First-principles data

compound & space group & system & method & remark & result \\
\hline
Hf$_{4}$IrRh$_{3}$As$_{4}$ & P$\bar{4}$3m, No. 215 & - & LAK & - & alloy formation enthalpy from the F$\bar{4}$3m parent compounds HfRhAs and HfIrAs 0.363 meV per atom \\
MgSc$_{3}$Zn & - & thin film exposing the (010) face, approximately 10 Å in thickness, {001}-oriented in the parent tetragonal frame, yttrium in place of the outermost scandium & GGA-PBEsol & - & calculated energy band gap 0.0 eV \\
YIn$_{3}$N$_{4}$ & Pm$\bar{3}$m, No. 221 & C-for-N substitution (C$_{\mathrm{N}}$) (next to 6 In), 12.5% C-doped & r2SCAN meta-GGA & - & density of states within about 0.4 eV of the Fermi energy 0.317 states/eV per atom \\
Fe$_{3}$O$_{4}$ (triiron tetraoxide) & Amm2, No. 38 & Sc-for-Fe substitution (Sc$_{\mathrm{Fe}}$) (site 1 of 2), substituted fraction x = 1/18 & HSE06 hybrid DFT & doubtful: it includes the strain energy of another functional's geometry & energy of substitution -6.3 eV \\
Mn2GeI6 & P-31m & neutral Cu interstitial, 27-atom cell & DD-RSH-CAM & not the ground state & total spin magnetic moment of the cell 29 μB; maximum local spin moment 4.660 μB \\
Ti$_{4}$Nb$_{3}$Pt$_{2}$ & P$\bar{3}$m1, No. 164 & - & r2SCAN-L & doubtful: it includes the strain energy of another functional's geometry & formation energy -0.5 eV per atom \\
TiAl2 & Cmmm & Fe substituting for Al (site 3 of 3), 1 in 24 & GGA-PBEsol & - & energy of substitution 0.7 eV \\
KCuTe & - & thin film exposing the (11$\bar{2}$0) face, approximately 11 Å thick, indexed in the ordered unit cell, with Rb on the outermost K sites & DFT-LDA & - & E$_{vac}$ − E$_{VBM}$ 3.9 eV \\
Au4Si & C2221 & (110) surface, 14.0 Å film & HSE06 hybrid DFT & doubtful: it includes the strain energy of another functional's geometry & γ$_{surf}$ 0.9 J/m² \\
HfPd9Bi2 & P4/mmm & neutral Hf interstitial, 24-atom cell, from the pure elements & rMS-RPBEl & doubtful: it includes the strain energy of another functional's geometry & E$_{form}$ 5.7 eV \\
CsCdTlCl$_{6}$(11$\bar{2}$0) slab & P312, No. 149 & thickness t = 13.6 Å & MACE-MPA-0 (machine-learned potential) & - & γ$_{surf}$ 0.1 J/m² \\
Pt$_{2}$Sn$_{3}$(10$\bar{1}$1) slab & R$\bar{3}$c, No. 167 & thickness t = 11.1 Å & HSE06 hybrid DFT & doubtful: it includes the strain energy of another functional's geometry & γ$_{surf}$ 1.1 J/m² \\
Sc$_{3}$GaO & P6$_{3}$/mmc, No. 194 & neutral O monovacancy (V$_{\mathrm{O}}$), vs. pure elements, 30 atoms/cell & r2SCAN meta-GGA & - & E$_{form}$ 6.5 eV \\
cinnabar (mercury(II) sulfide) & P3$_{2}$21, No. 154 & C-for-S substitution (C$_{\mathrm{S}}$), substituted fraction x = 1/12 & r2SCAN+D3(BJ) & - & energy of substitution 5.9 eV \\
SrCa$_{2}$Zn$_{9}$ & C2/m, No. 12 & - & r2SCAN meta-GGA & - & lattice parameter a 9.570 Å; lattice parameter b 5.514 Å; cell length c 9.149 Å \\
NbWGe$_{4}$(110) slab & C2/m, No. 12 & thickness t = 12.4 Å & SCAN & - & calculated energy band gap 0.0 eV \\